crystal, symmetry, system, functional, remark, "calculated E_g,surf [eV]"
Y2ZrS5, Pnma, "(110) surface, ending in S over 2 S", r2SCAN, -, 1.57
CsAgBr2(021) surface, Cmcm, Br termination above Ag, r²SCAN+rVV10, -, 2.34
Mg2GeS4, Pnma, "(201) surface, ending in S (out of 3 S) over half a plane of Mg, MgS, 2 S (out of 3 S) and Ge", r2SCAN, -, 2.53
rhombohedral BaTiO3(11-20) surface, -, half a layer of O termination above BaTiO, r2SCAN, -, 2.66
Sr3BiN, Pm-3m, "(110) surface, ending in half a plane of Sr over SrBiN", r²SCAN+rVV10, "The ionisation energy lies outside the usual range, so it may be wrong", 0.18
Cs2ReO3Cl3, Pnma, "(100) surface, ending in Cs over O", r²SCAN+rVV10, -, 2.36
In2Te3(110) surface, Imm2, Te termination above In, r²SCAN+rVV10, -, 0.56
Sn2OF2, C2/m, "(010) surface, ending in Sn over 2 F", r²SCAN+rVV10, -, 2.62
CaZn2F6(10-10) surface, P-31m, 2 F termination above Zn, r2SCAN, -, 5.32
MnSb2O6(0001) surface, P-31m, half a layer of Mn termination above 3 O, r²SCAN+U, -, 1.90
tetragonal ZrOS(001) surface, P4/nmm, S termination above Zr, r2SCAN, -, 1.19
CuC5N2H5I(011) surface, P-1, H termination above H and H, r²SCAN+rVV10, -, 0.74